{"compound": "Y5Ni8Cu4", "space_group": "Imm2", "system": "interstitial He", "method": "r2SCAN", "change in the cell's net magnetic moment due to a single helium interstitial [μ_B]": 0.00}
{"compound": "CaTa2O6", "space_group": "P-31m", "system": "interstitial He", "method": "r2SCAN", "change in the cell's net magnetic moment due to a single helium interstitial [μ_B]": 0.00}
{"compound": "Ti8Al4CN3", "space_group": "#164", "system": "He_i defect", "method": "r2SCAN", "change in the cell's net magnetic moment due to a single helium interstitial [μ_B]": 0.00}
{"compound": "Zr3ZnC", "space_group": "#63", "system": "He_i defect", "method": "r2SCAN", "change in the cell's net magnetic moment due to a single helium interstitial [μ_B]": 0.00}
{"compound": "Ba2LaBiO6", "space_group": "#14", "system": "He_i defect", "method": "r2SCAN", "change in the cell's net magnetic moment due to a single helium interstitial [μ_B]": 0.00}
{"compound": "Hf2Ti6N8Te", "space_group": "#65", "system": "He_i defect", "method": "r2SCAN", "change in the cell's net magnetic moment due to a single helium interstitial [μ_B]": 0.00}
{"compound": "Ta6Ir7Ge2As5", "space_group": "#1", "system": "He_i defect", "method": "r2SCAN", "change in the cell's net magnetic moment due to a single helium interstitial [μ_B]": 0.00}
{"compound": "Sc3Ir", "space_group": "#63", "system": "He_i defect", "method": "r2SCAN", "change in the cell's net magnetic moment due to a single helium interstitial [μ_B]": 0.34}
{"compound": "Zr7SiAs6", "space_group": "R-3", "system": "interstitial He", "method": "r2SCAN", "change in the cell's net magnetic moment due to a single helium interstitial [μ_B]": 0.00}
{"compound": "AgCuGa2O4", "space_group": "#187", "system": "He_i defect", "method": "r2SCAN", "change in the cell's net magnetic moment due to a single helium interstitial [μ_B]": 0.00}
{"compound": "Sc4MgRu6As6", "space_group": "#229", "system": "He_i defect", "method": "r2SCAN", "change in the cell's net magnetic moment due to a single helium interstitial [μ_B]": -0.04}
{"compound": "Hf8C3N2", "space_group": "#12", "system": "He_i defect", "method": "r2SCAN", "change in the cell's net magnetic moment due to a single helium interstitial [μ_B]": 0.00}
{"compound": "Na2Zr7N10", "space_group": "#12", "system": "He_i defect", "method": "r2SCAN", "change in the cell's net magnetic moment due to a single helium interstitial [μ_B]": 0.00}
{"compound": "NaAlSiO4", "space_group": "#82", "system": "He_i defect", "method": "r2SCAN", "change in the cell's net magnetic moment due to a single helium interstitial [μ_B]": 0.00}
{"compound": "YAl3C3", "space_group": "P-31m", "system": "interstitial He", "method": "r2SCAN", "change in the cell's net magnetic moment due to a single helium interstitial [μ_B]": 0.00}
{"compound": "orthorhombic-I ZrO2", "system": "He_i defect", "method": "r2SCAN", "change in the cell's net magnetic moment due to a single helium interstitial [μ_B]": 0.00}